Simulation summary

With B3LYP-D4/C-PCM, we obtain for the SiF2-Si + HF reaction in water (Si–Si cleavage, (100)-like edge of the H-capped Si10 cage) (microsolvated by 3 extra waters, 1 mol/L etchant, associative route) (remark: this method missed its lab check; B3LYP-D4 and ωB97M-V disagree, so the saddle may be misplaced) a Gibbs energy rise at 25 °C (between the two points that set ωB97M-V's barrier) of 93.8 kJ/mol.
With transition-state theory on rev-vdW-DF2//r2SCAN+rVV10, we obtain for the reaction AsH3(g) → AsH2* + H* (dissociative adsorption) at the two atoms of one dimer (bare Si and bare Si) on bare Si(001)-2×1 surface with one Ge atom buried just below the reaction site (2.36 nm² surface cell) (remark: r2SCAN+rVV10 missed its lab check on barriers) a log10 of the rate constant of crossing the barrier in s⁻¹ (from the adsorbed state, 800 °C) of 10.3 and a log10 of the rate constant of crossing the barrier in s⁻¹ (from the adsorbed state, 1000 °C) of 10.7.
Calculations on an O atom (bonded to 1 In and 2 Ga; 3.37 Å from the defect) at interstitial H (charge +1; as a hydroxyl; nearest metals Zn at 2.4 Å, In at 2.6 Å, In at 2.7 Å, Zn at 2.8 Å and Ga at 2.9 Å) in amorphous multicomponent oxide with In, Ga and Zn cations in a mole ratio of 2:2:1 with DFT (r2SCAN) (remark: such values missed their lab check; a learned potential made the glass) yield a quadrupole coupling C_Q of ¹⁷O of 5.69 MHz and a field-gradient asymmetry η of 0.33.
With HSE06 + Boltzmann transport with a constant mean free path, we obtain for YCd3 (Fm-3m, #225) (crystal structure from r2SCAN) (remark: not checked against measurements) a transverse orbital magnetoresistance Δρ/ρ (averaged over three axes, with field times mean free path at 100 T nm) of 0.33 %, a transverse orbital magnetoresistance Δρ/ρ (averaged over three axes, with field times mean free path at 1000 T nm) of 12 %, a longitudinal orbital magnetoresistance Δρ/ρ (averaged over three axes, with field times mean free path at 100 T nm) of 0.37 % and a longitudinal orbital magnetoresistance Δρ/ρ (averaged over three axes, with field times mean free path at 1000 T nm) of 12 %.
With DFT (r2SCAN), we obtain for an O atom (bonded to 3 In and 1 Ga; to 2 In and 1 Ga without the defect; 3.63 Å from the defect) at interstitial H (charge -1; as a hydroxyl; nearest metals Ga at 2.4 Å, In at 2.6 Å, In at 2.7 Å, In at 2.8 Å and In at 3.2 Å) in amorphous In-Ga-Zn oxide (In:Ga:Zn = 4:1:1) (remark: such values missed their lab check; a learned potential made the glass; metals trap two of the electrons, and in HSE06 such forms are almost never as stable as charge +1; includes a lasting rearrangement of the glass; the sign means little, as η is near 1) a quadrupole coupling C_Q of ¹⁷O of -3.58 MHz and a field-gradient asymmetry η of 0.92.
With harmonic transition-state theory on RPBE//rev-vdW-DF2, we obtain for the elementary step NH2* → NH* + H* on Si-terminated MoSi2(10-11) (hexagonal phase) a log10 of the forward rate constant in s⁻¹ (200 °C) of 0.1, a log10 of the forward rate constant in s⁻¹ (300 °C) of 2.4, a log10 of the forward rate constant in s⁻¹ (400 °C) of 4.1 and a log10 of the backward rate constant in s⁻¹ (300 °C, per site at unit coverages) of 3.4.
With HISS, we obtain for a P atom occupying an O lattice site (P_{O}) in InGaZnO4 (P2/m, #10) (ordered-cation cell, O site, neighbours 3 In + 1 Zn, d_avg = 2.12 Å, M = 0 μB (q = +7), M = 1 μB (q = +6), metastable at q = +6) (remark: it has rearranged away from the named sites; one charge is never the lowest (negative U); an unsure charge correction; such values missed their lab check) a vertical photoionization energy (electron release from charge +6) of 3.11 eV and a vertical emission energy if radiative (hole capture at charge +6) of 0.93 eV.
With optB88-vdW//rev-vdW-DF2, we obtain for MoCpCl2 adsorbed on Mo(110) (remark: the same calculation in rev-vdW-DF2 missed its lab check; some starts fell apart, so it may be short-lived) a formation energy (against Mo(s), CH4(g), HCl(g) and H2(g)) of 0.99 eV.
Calculations on C on Si's site next to Ge on Si's site in α-quartz SiO2 (P3221) (charge 0, atom: O with 1 C at 1.41 Å and 1 Ge at 1.77 Å, 1.4 Å from the defect) with r2SCAN ΔSCF (remark: such values missed their lab check) yield a core-level O 1s binding-energy shift (relative to the perfect crystal) of 0.23 eV, an initial-state part of the O 1s shift (relative to the perfect crystal) of 0.76 eV and a final-state (screening) part of the O 1s shift (relative to the perfect crystal) of -0.53 eV.
Calculations on Pd migration by the vacancy mechanism in CuAl2 (I4/mcm) (on Al's site, paired with a vacancy of Al) with PBEsol on r2SCAN geometries (remark: not checked against measurements; activation energies built on it missed their lab check) yield a migration barrier (along [001]) of 0.87 eV, a upper bound on the migration barrier (in all three dimensions) of 0.91 eV and a top of the highest hop in which the guest moves (above the lowest guest-vacancy pair) of 0.87 eV.
With RPBE, we obtain for an ordered alloy formed by replacing 1 out of every 2 Ga atoms with In in GaN (P63mc, #186) (wurtzite, charge-neutral GaInN2 cell, space group P3m1, In occupying entire (0001) planes, (10-10)[-12-10] shear with all other stress components relaxed) a true shear stress (at 1.4% shear strain) of 0.94 GPa, a true shear stress (at 3.5% shear strain) of 2.34 GPa, a true shear stress (at 7% shear strain) of 4.58 GPa, a true shear stress (at 10.5% shear strain) of 6.60 GPa, a true shear stress (at 14% shear strain) of 8.37 GPa and a true shear stress (at 17.5% shear strain) of 9.80 GPa.
With ωB97M-V//ωB97X-D3(BJ), we obtain for gaseous HfCl2(NMe2) (name: dichloro(dimethylamido)hafnium) a Hf 5d share of the extra electron's orbital in the relaxed anion of 49 %, a Hf 6s share of the extra electron's orbital in the relaxed anion of 43 %, a share of the extra electron's orbital in the relaxed anion that lies outside the free atoms' occupied shells of 6 % and a root-mean-square radius of the extra electron's orbital in the relaxed anion of 2.1 Å.
Calculations on the gas-phase dissociative electron attachment e⁻ + SiH(vinyl) → Si(vinyl)⁻ + H with ωB97M-V//ωB97X-D3(BJ) (remark: not checked against measurements) yield a thermochemical threshold energy at 0 K of 2.27 eV.
With rev-vdW-DF2, we obtain for the reaction CH3CH2CH2CH3* → CH3CH2CH2CH2* + H* on Ru(10-15) (remark: this method missed its lab check) an activation barrier from the adsorbed reactant of 0.46 eV and an energy of the transition state relative to the gas-phase reactant of -0.34 eV.
Calculations on surface-bound CO2 on silicon-terminated Mo5Si3(110) with detailed balance with unit sticking on optB88-vdW//rev-vdW-DF2 (remark: the same calculation in rev-vdW-DF2 missed its lab check on binding energies) yield a log10 of the desorption rate constant in s⁻¹ (200 °C) of 9.4, a log10 of the desorption rate constant in s⁻¹ (300 °C) of 10.5 and a log10 of the desorption rate constant in s⁻¹ (400 °C) of 11.3.
Calculations on a single gas-phase pair of neutral Lu and W atoms (lowest unrestricted SCF solution located) with scalar-relativistic r2SCAN yield a net number of unpaired spins (0.9 Å apart) of 1, a net number of unpaired spins (1 Å apart) of 1, a net number of unpaired spins (1.1 Å apart) of 1, a net number of unpaired spins (1.2 Å apart) of 1, a net number of unpaired spins (1.3 Å apart) of 1 and a net number of unpaired spins (1.4 Å apart) of 1.
Calculations on interstitial F in ZrO2 (Pca21) (with the pure elements as reservoirs) with r2SCAN with HSE06 band edges (remark: a lower state may be missing; not checked against measurements) yield a formation energy with Fermi level in mid gap of -1.66 eV and a most stable charge with Fermi level in mid gap of -1 e.
Calculations on the reaction Sr(acac)* + F* + Hacac(g) → Sr(acac)2* + HF(g) at a top Sr atom (originally bonded to 7 F) on (111) surface of SrF2 (1.29 nm² surface cell) with rev-vdW-DF2//r2SCAN+rVV10 (remark: not checked against measurements; crowded by its periodic images) yield a reaction energy of the ligand's uptake of 0.38 eV.
Calculations on the gas-phase reaction Si(CH3)3(NHSi(CH3)3) + SiH3OH → Si(CH3)3(OSiH3) + Si(CH3)3(NH2) (second reactant: a molecular model of a lone silanol, in its smallest model; surface modeled: silica) with r2SCAN-D4//ωB97X-D3(BJ) (remark: not checked against measurements) yield an activation enthalpy at 298 K (from separated reactants, singlet path) of 69.9 kJ/mol.
With rev-vdW-DF2, we obtain for Al(acac)I adsorbed on Al/Ni-terminated NiAl(110) (acac: acetylacetonate) (remark: this method missed its lab check; some starts fell apart, so it may be short-lived) a formation energy (against Al(s), CH4(g), H2O(g), HI(g) and H2(g)) of 1.02 eV.
Calculations on MnP-type RhSb (r2SCAN-relaxed structure, b < a < c) with LAK + Boltzmann transport with a constant mean free path (remark: the same calculation in r2SCAN missed its lab check; the mean Hall coefficient's sign depends on the scattering that is assumed) yield an ordinary weak-field Hall coefficient at 295 K (negative if electron-like) (field along a) of 1.20 ×10⁻¹⁰ m³/C, an ordinary weak-field Hall coefficient at 295 K (negative if electron-like) (field along b) of -4.61 ×10⁻¹⁰ m³/C, an ordinary weak-field Hall coefficient at 295 K (negative if electron-like) (field along c) of 0.339 ×10⁻¹⁰ m³/C and an ordinary weak-field Hall coefficient at 295 K (negative if electron-like) (averaged over directions) of -1.02 ×10⁻¹⁰ m³/C.
Calculations on a vacant Al site on the (001) surface of tetragonal D0_22 Al3Nb with Al termination (ideal bulk truncation, energetically most favorable termination) with DFT (r2SCAN) (remark: not checked against measurements; uses lower magnetic states in which it wasn't relaxed; this ideal face wouldn't be stable in equilibrium) yield a Vineyard attempt frequency of 7.1 THz and a magnitude of the saddle's imaginary frequency of 2.5 THz.
With DFT (r2SCAN), we obtain for a Pt atom occupying a Mg lattice site (Pt_{Mg}) in MgO (Fm-3m, #225) (most stable geometry for each charge state) (remark: the supercell may bias an open shell's anisotropy; not checked against measurements) a slope of the formation energy with tensile biaxial strain in the (001) plane (charge +1, Fermi level at the valence band top, minimum over orientations) of -124 meV/%, a slope of the formation energy with tensile biaxial strain in the (001) plane (charge +1, Fermi level at the valence band top, maximum over orientations) of 8 meV/%, a slope of the formation energy with tensile strain under uniaxial stress along [110] (charge +1, Fermi level at the valence band top, minimum over orientations) of -59 meV/% and a slope of the formation energy with tensile strain under uniaxial stress along [110] (charge +1, Fermi level at the valence band top, maximum over orientations) of 4 meV/%.
Calculations on an isolated pair of neutral Ca and W atoms (lowest electronic state found, head-on collision, by centre-of-mass energy) with scalar-relativistic ωB97M-V (remark: not checked against measurements) yield a distance of closest approach (at 300 eV) of 0.842 Å, a distance of closest approach (at 1000 eV) of 0.612 Å and a distance of closest approach (at 3000 eV) of 0.4351 Å.
With RPBE ΔSCF on r2SCAN+rVV10 geometries, we obtain for a Si atom (bonded to N and 3 C) of intact adsorbed SiMe3(NMe2) on bare TiN(100) surface (0.86 nm⁻² coverage) (remark: not checked against measurements; the hole is probably overscreened in this small cell) a core-level Si 2p3/2 binding-energy shift (relative to Si bonded to N and 3 C in gaseous SiMe3(NMe2), after adding the adsorbate-free surface's work function) of -0.75 eV.
With G₀W₀@r2SCAN + r2SCAN relaxation energies, we obtain for C at an interstitial site (C_{i}) in zinc-blende AlP (remark: a lower state may be missing; a charge may not be stable; not converged with the cell's size; not checked against measurements) a transition level above valence band (+2/+1) of 0.44 eV and a transition level above valence band (-1/-2) of 2.46 eV.
Calculations on gaseous BrF3 with PBE0-D3(BJ) yield a dipole moment of 1.29 D, a HOMO energy of -9.41 eV, a calculated HOMO-LUMO gap of 5.46 eV, a zero-point energy of 16.3 kJ/mol, a standard entropy at 298 K of 295 J/(mol K) and a harmonic wavenumber of the strongest infrared band of 620 cm-1.
With DFT (r2SCAN), we obtain for S at the Σ11 (113)[1-10] symmetric tilt grain boundary of fcc Rh (Rh-site substitution, d = 1.3 Å from the GB plane, GB area per solute 0.84 nm²) (remark: this method missed its lab check) a segregation energy from a substitutional site in bulk Rh (negative if bound) of -0.63 eV.
Calculations on the reaction O-H* + Hf(OtBu)4 → O-Hf(OtBu)3* + tBuOH (Hf(OtBu)4 = tetrakis(tert-butoxo)hafnium) on amorphous WO3 surface bearing 4.1 OH groups per square nanometer, a model of the native oxide on W metal (1.46 nm² surface unit cell, gas-phase pressure of 10 Pa) with transition-state theory on optB88-vdW//r2SCAN+rVV10 (remark: r2SCAN+rVV10 missed its lab check on sticking probabilities; an upper limit; no saddle was found; one patch of a glass that a learned potential made) yield a log10 of the net rate per site in s⁻¹, ignoring competing reactions (150 °C) of 4.1, a log10 of the net rate per site in s⁻¹, ignoring competing reactions (250 °C) of 4.0, a log10 of the net rate per site in s⁻¹, ignoring competing reactions (350 °C) of 4.0 and a log10 of the net rate per site in s⁻¹, ignoring competing reactions (450 °C) of 4.0.
With PBE0-D3(BJ)//ωB97X-D3(BJ), we obtain for the gas-phase dissociation Si(NH2)(NMe2) → Si(NMe2) + NH2 (remark: not checked against measurements) a bond dissociation energy at 0 K of 4.06 eV.
With LAK on r2SCAN geometries, we obtain for a Ga atom (bonded to 5 O; 3.92 Å from the defect) at interstitial H (charge -1; as H on metal; nearest metals Ga at 1.5 Å, Ga at 2.7 Å, Ga at 2.9 Å, Ga at 3.1 Å and Ga at 3.4 Å) in am-Ga2O3 (remark: such values missed their lab check; a learned potential made the glass; usually not the lowest form at this charge) a quadrupole coupling C_Q of ⁷¹Ga of -10.2 MHz.
With r2SCAN on HSE06 geometries, we obtain for an Al substitutional (Al_{C}) in diamond (C) (charge +1, spin 1, about C3v symmetry, nucleus: C with 4 C at 1.50 to 1.56 Å, 1.5 Å from the atom with the most spin, mean of 6 alike) (remark: probably depends on the cell's size) a net spin on the atom (in its Voronoi cell) of 0.020 electrons.